First-principles data

- SrSn₄ (C2/c, #15), tin-site lead (11-fold site), sublattice concentration 1/24: r2SCAN meta-GGA cell length a 4.675 Å, cell parameter along the b axis 17.48 Å, unit-cell parameter c 7.130 Å, average nearest-neighbor distance at the 11-coordinate dopant site 3.421 Å, ΔV_atom/V_atom 0.519 %
- ordered AlP₀.₅As₀.₅(110) slab (I4̄2d, #122), 9.8-Å-thick slab: HSE06 hybrid DFT surface energy 0.90 J/m^2
- WMo₂Cr (P4/mmm, #123): HSE06 hybrid DFT (remark: doubtful) average DOS within approximately ±0.2 eV of the Fermi level 0.366 states/eV per atom, average Fermi velocity 4.730 10⁵ m/s
- MnFe2PdNi2 (P4/mmm): SevenNet-0 (machine-learned potential) formation enthalpy 0.03 eV/atom
- Al₂C (P6₃/mmc, #194), aluminum-site lead, sublattice concentration 1/36: r²SCAN+SOC average DOS within approximately ±0.4 eV of the Fermi level 0.111 states/eV per atom
- LaRhAsO (P4/nmm, #129): r²SCAN-L calculated band gap Eg 0.00 eV
- NiAg₂Al₄ (I4mm, #107): DFT (PBEsol) cell volume per atom 15.0 Å³/atom
- Mg2Cd2ZnS5 (Cm): vdW-DF3-opt2 calculated band gap Eg 1.83 eV
- MgNiSi3 (I4mm): DFT-LDA average DOS within approximately ±0.4 eV of the Fermi level 0.350 states/eV per atom
- chalcopyrite CuAlSe₂ (I4̄2d, #122), copper-site nickel, 10% Ni doping: GW (G0W0 from r²SCAN) calculated width of the largest electronic gap close to EF 1.075 eV, calculated energy separation between the highest filled and lowest empty states 1.075 eV; vs measured: undoped CuAlSe2 (I-42d): band gap = 2.7 eV
- TiNb₂WC₂ (Pm, #6), carbon-site oxygen (next to 5 Nb and 1 Ti), sublattice concentration 1/8: DFT (PBEsol) average DOS within approximately ±0.4 eV of the Fermi level 0.448 states/eV per atom
- Mg₃NiIn₃Ge₂ (P31m, #157), neutral vacancy on the indium sublattice, 27-atom simulation cell, with respect to the elemental phases: HSE06 hybrid DFT (remark: doubtful: it includes the strain energy of another functional's geometry) defect formation enthalpy ΔHf 1.00 eV
- BaSrMn₂O₅ (P4/mmm, #123), manganese-site zinc, sublattice concentration 1/8: N12 (remark: not the ground state) average DOS within approximately ±0.4 eV of the Fermi level 0.275 states/eV per atom, degree of spin polarisation around EF 9.69 %, total spin moment ms of the cell 26.12 Bohr magnetons, largest local spin magnetic moment μ_spin 3.421 Bohr magnetons
- orthorhombic Bi₂SiO₅ (Cmc2₁, #36): DFT (PBEsol) calculated width of the largest electronic gap close to EF 2.704 eV, calculated energy separation between the highest filled and lowest empty states 2.704 eV
- AgCu₂(0001) slab (P3₁12, #151), 13.0-Å-thick slab: EAM (force field) surface energy 1.02 J/m^2
- Cd₂HgSe₃ (Cm, #8), neutral native selenium interstitial, 30-atom simulation cell, with respect to the elemental phases: DFT-LDA (remark: doubtful: it includes the strain energy of another functional's geometry) defect formation enthalpy ΔHf 0.98 eV
- CaCl2, (101) film, about 14 Å thick, with Br for the outermost Cl: HSE06 hybrid DFT ionization potential 7.71 eV
- Mg₃Y₃AuCu₂(101̄0) slab (P6̄2m, #189), 12.8-Å-thick slab: DFT (PBEsol) work function 3.17 eV
- stannite-type Cu₂ZnSnS₄, copper-site manganese, 12.5% Mn doping: PBEsol+DMFT maximum dynamically screened moment of a d shell in the paramagnetic state 4.745 Bohr magnetons, largest instantaneous d-electron local moment 4.774 Bohr magnetons
- CaCu₆O₈ (Fm3̄m, #225), copper-site iron, sublattice concentration 1/24: DFT-LDA average DOS within approximately ±0.4 eV of the Fermi level 0.515 states/eV per atom, degree of spin polarisation around EF -3.88 %, total spin moment ms of the cell 2.513 Bohr magnetons, largest local spin magnetic moment μ_spin 2.322 Bohr magnetons
- Hf₂Zr₃C₂N₃(110) slab (I4/mmm, #139), 6.9-Å-thick slab: HSE12s calculated band gap Eg 0.00 eV
- ordered Hg₀.₂₅Zn₀.₇₅Te (Pm, #6), tellurium-site bismuth (site 1 of 4), sublattice concentration 1/16: r2SCAN meta-GGA cell length a 7.271 Å, cell parameter along the b axis 4.367 Å, unit-cell parameter c 7.624 Å, average nearest-neighbor distance at the 4-coordinate dopant site 2.664 Å, ΔV_atom/V_atom 0.261 %
- ZrSnS₂Te₂ (P3m1, #156), tin-site indium (next to 6 S), sublattice concentration 1/8: HSE06+D3(BJ) average DOS within approximately ±0.4 eV of the Fermi level 0.186 states/eV per atom
- TiMnCoSn (F4̄3m, #216): SOGGA cell volume per atom 13.3 Å³/atom
- Zr₃SSe₃Te₂ (P3m1, #156): optB88-vdW average DOS within approximately ±0.4 eV of the Fermi level 0.249 states/eV per atom
- Sb2SnTe5 (P1): rev-vdW-DF2 calculated band gap Eg 0.19 eV
- TiRhP(101̄0) slab (P6̄2m, #189), 16.2-Å-thick slab: DFT (PBEsol) work function 3.80 eV
- ZrAuGa (P3m1, #156): r²SCAN+SOC average DOS within approximately ±0.4 eV of the Fermi level 0.286 states/eV per atom
- ScBiO₃ (R3̄, #148), neutral bismuth-on-scandium antisite, 30-atom simulation cell: vdW-DF3-opt2 calculated width of the largest electronic gap close to EF 2.388 eV, calculated energy separation between the highest filled and lowest empty states 2.388 eV
- VRuNi2Si5 (Imm2): DFT (PBEsol) average DOS within approximately ±0.4 eV of the Fermi level 0.324 states/eV per atom
- Au₃Cu(112̄0) slab (R3̄m, #166), 8.5-Å-thick slab: HSE06 hybrid DFT calculated band gap Eg 0.00 eV; vs measured: bulk Au3Cu (ordered L1_2, Pm-3m): band gap = 0 eV (metallic, no gap)
- reidite (ZrSiO₄), oxygen-site bromine, sublattice concentration 1/16: HSE06 hybrid DFT substitution energy 7.89 eV